1. surface-hydroxylated m-ZrO2(-111) (4.5 OH_br/nm²), surface O atom (bonded to 2 H and Zr; donating an H bond to O; 0.5 Å above the adsorbate-free surface's top heavy atom) beside reacted 2,2,6,6-tetramethyl-3,5-heptanedione (enol) (split into C11H19O2 (on Zr) and H (on O)), surface concentration Γ = 0.56 nm⁻²: r²SCAN ΔSCF on r²SCAN+rVV10 geometries (remark: its lab check passed, but had no case like this; other products may be lower) O 1s core-level binding energy (CLBE, from the surface's pre-adsorption vacuum level, aligned to one measured peak) 538.56 eV, binding energy offset of the oxygen 1s photoemission peak from the substrate's own peak 3.90 eV, O 1s core-level shift excluding final-state screening, relative to the same line of the substrate 2.02 eV, ΔBE_final(O 1s) vs. substrate peak 1.88 eV
2. hydroxylated wurtzite ZnO(10-10), with 3.0 terminal OH, 3.0 bridging OH and 3.0 H2O per nm², O atom (in C5HF6O2; bonded to C) of reacted hexafluoroacetylacetone (enol) (split into C5HF6O2 (on Zn) and H (on O)), coverage 0.75 per nm²: HSE06 ΔSCF on r²SCAN+rVV10 geometries (remark: its lab check passed, but had no case like this; other products may be lower) O 1s core-level binding energy (CLBE, from the surface's pre-adsorption vacuum level, aligned to one measured peak) 536.60 eV, binding energy offset of the oxygen 1s photoemission peak from the substrate's own peak 1.65 eV
3. clean anatase-TiO2(101) slab, O atom (bonded to C and Si, and to Ti of the surface) of intact adsorbed SiMe3(OMe), surface concentration Γ = 0.86 nm⁻²: PBEsol ΔSCF on r²SCAN+rVV10 geometries (remark: its lab check passed, but had no case like this) O 1s core-level binding energy (CLBE, from the surface's pre-adsorption vacuum level, aligned to one measured peak) 538.13 eV, binding energy offset of the oxygen 1s photoemission peak from the substrate's own peak 2.46 eV
4. (0001) face of alpha-phase Al2O3, hydroxylated to 5.1 terminally bound and 5.1 bridge-bonded OH per nm², surface O atom (bonded to 3 Al; 2.3 Å below the adsorbate-free surface's top heavy atom) beside the adsorbed product of the step O-H* + ZrCp(NMe2)3 → O-Zr(C5H5)(NMe2)2* + HNMe2, surface concentration Γ = 0.73 nm⁻²: HSE06 ΔSCF on r²SCAN+rVV10 geometries (remark: its lab check passed, but had no case like this; the product may have lower forms) O 1s core-level binding energy (CLBE, from the surface's pre-adsorption vacuum level, aligned to one measured peak) 536.14 eV, binding energy offset of the oxygen 1s photoemission peak from the substrate's own peak -0.35 eV
5. (101) face of alpha-cristobalite SiO2 carrying 4.9 hydroxyls per square nanometre as single silanols, surface O atom (bonded to H and Si, and to Ga of the adsorbate; donating an H bond to O; 0.1 Å below the adsorbate-free surface's top heavy atom) beside the adsorbed product of the step O-GaCl2* + H → O-GaCl* + HCl (earlier: GaCl3 monomer binds at O-H and loses Cl as HCl), surface concentration Γ = 0.61 nm⁻²: PBEsol ΔSCF on r²SCAN+rVV10 geometries (remark: its lab check passed, but had no case like this; the product may have lower forms) O 1s core-level binding energy (CLBE, from the surface's pre-adsorption vacuum level, aligned to one measured peak) 539.33 eV, binding energy offset of the oxygen 1s photoemission peak from the substrate's own peak 1.39 eV
6. hydroxylated (010) face of beta-Ga2O3 bearing 5.8 terminal and 5.8 bridging OH groups per square nanometer, surface O atom (bonded to Ga, and to Ta of the adsorbate; accepting an H bond from O; 0.4 Å below the adsorbate-free surface's top heavy atom) beside the adsorbed product of the step O-H* + Ta(NMe2)5 → O-Ta(NMe2)4* + HNMe2, surface concentration Γ = 0.73 nm⁻²: HSE06 ΔSCF on r²SCAN+rVV10 geometries (remark: its lab check passed, but had no case like this; the product may have lower forms) O 1s core-level binding energy (CLBE, from the surface's pre-adsorption vacuum level, aligned to one measured peak) 534.71 eV, binding energy offset of the oxygen 1s photoemission peak from the substrate's own peak -1.04 eV
7. Al(111) (clean surface), O atom (bonded to 3 Al of the surface) of reacted H2O2 (split into H2O (on Al) and O (on Al)), surface concentration Γ = 0.91 nm⁻²: r²SCAN ΔSCF on r²SCAN+rVV10 geometries (remark: its lab check passed, but had no case like this; other products may be lower) O 1s binding energy (referenced to the Fermi level, calibrated to one measured line) 531.04 eV
8. GaAs(110), with one OH on each top Ga and one H on each top As, surface O atom (bonded to H and Ga, and to In of the adsorbate; level with the adsorbate-free surface's top heavy atom) beside the adsorbed product of the step O-H* + InMe3 → O-InMe2* + CH4, coverage 0.74 per nm²: PBEsol ΔSCF on r²SCAN+rVV10 geometries (remark: its lab check passed, but had no case like this; the surface is metastable, as it has a lower form; the product may have lower forms) O 1s core-level binding energy (CLBE, from the surface's pre-adsorption vacuum level, aligned to one measured peak) 536.53 eV
9. MgO with a hydroxylated (111) face carrying bridging OH at an areal density of 13.1 nm⁻², surface O atom (bonded to 2 H and 3 Mg; donating 2 H bonds to O; 0.3 Å above the adsorbate-free surface's top heavy atom) beside reacted WF6 (split into F5OW (with O from the slab, with no bond to the surface) and F (on Mg)), surface concentration Γ = 1.09 nm⁻²: r²SCAN ΔSCF on r²SCAN+rVV10 geometries (remark: its lab check passed, but had no case like this; other products may be lower) O 1s core-level binding energy (CLBE, from the surface's pre-adsorption vacuum level, aligned to one measured peak) 536.44 eV, binding energy offset of the oxygen 1s photoemission peak from the substrate's own peak 4.21 eV, O 1s core-level shift excluding final-state screening, relative to the same line of the substrate 3.28 eV, ΔBE_final(O 1s) vs. substrate peak 0.93 eV
10. HfO2(-111) (monoclinic, hydroxylated, 2.3 terminal OH nm⁻² + 2.3 bridging OH nm⁻²), surface O atom (bonded to H and Hf, and to Sn of the adsorbate; 0.1 Å above the adsorbate-free surface's top heavy atom) beside intact adsorbed Sn(NMe2)4, surface concentration Γ = 0.76 nm⁻²: HSE06 ΔSCF on r²SCAN+rVV10 geometries (remark: its lab check passed, but had no case like this; at best metastable, as a reacted form is lower) O 1s core-level binding energy (CLBE, from the surface's pre-adsorption vacuum level, aligned to one measured peak) 536.53 eV, binding energy offset of the oxygen 1s photoemission peak from the substrate's own peak 1.33 eV
11. Rh(111) (clean surface), O atom (in CO; bonded to C; O-C 1.18 Å) of reacted Cr(CO)6 (split into C4CrO4 (on Rh) and 2 × CO (on Rh)), surface concentration Γ = 1.01 nm⁻²: RPBE ΔSCF on r²SCAN+rVV10 geometries (remark: its lab check passed, but had no case like this; other products may be lower) O 1s binding energy (referenced to the Fermi level, calibrated to one measured line) 530.38 eV
12. beta-Si3N4 (10-10) (clean surface), O atom (in C2H3O2; bonded to C, and to Si of the surface; one of 2 alike) of reacted acetic acid (split into C2H3O2 (on Si) and H (on N)), surface concentration Γ = 0.76 nm⁻²: HSE06 ΔSCF on r²SCAN+rVV10 geometries (remark: its lab check passed, but had no case like this; other products may be lower; less sure, as electrons probably drifted into a level that the hole pulls down) O 1s core-level binding energy (CLBE, from the surface's pre-adsorption vacuum level, aligned to one measured peak) 540.41 eV
13. clean TiN(100), O atom (bonded to C, and to Ti of the surface) of intact adsorbed COS, surface concentration Γ = 0.86 nm⁻²: r²SCAN ΔSCF on r²SCAN+rVV10 geometries (remark: its lab check passed, but had no case like this) O 1s binding energy (referenced to the Fermi level, calibrated to one measured line) 531.31 eV
14. hydroxyl-covered hexagonal La2O3(0001) bearing 10.0 OH groups per square nanometer, surface O atom (bonded to 2 La, and to C of the adsorbate; accepting an H bond from O; level with the adsorbate-free surface's top heavy atom) beside intact adsorbed hexafluoroacetylacetone (enol), surface concentration Γ = 0.83 nm⁻²: HSE06 ΔSCF on r²SCAN+rVV10 geometries (remark: its lab check passed, but had no case like this; one of several forms of this termination; the surface is metastable, as it has a lower form; a bond of the surface opens; a little less sure, as it converged slowly) O 1s core-level binding energy (CLBE, from the surface's pre-adsorption vacuum level, aligned to one measured peak) 534.51 eV
15. Co(0001) (clean surface), O atom (bonded to C, and to 2 Co of the surface) of intact adsorbed EtCOOH, surface concentration Γ = 1.19 nm⁻²: r²SCAN ΔSCF on r²SCAN+rVV10 geometries (remark: its lab check passed, but had no case like this) O 1s binding energy (referenced to the Fermi level, calibrated to one measured line) 532.63 eV
16. clean (111) facet of bixbyite-structured In2O3, surface O atom (bonded to 3 In, and to Ti of the adsorbate; 0.5 Å below the adsorbate-free surface's top heavy atom; O-In 2.13 to 2.22 Å, O-adsorbate Ti 2.46 Å) beside reacted TiCl4 (split into Cl3Ti (on In and O) and Cl (on In)), surface concentration Γ = 0.56 nm⁻²: HSE06 ΔSCF on r²SCAN+rVV10 geometries (remark: its lab check passed, but had no case like this; other products may be lower) O 1s core-level binding energy (CLBE, from the surface's pre-adsorption vacuum level, aligned to one measured peak) 534.94 eV, binding energy offset of the oxygen 1s photoemission peak from the substrate's own peak 0.04 eV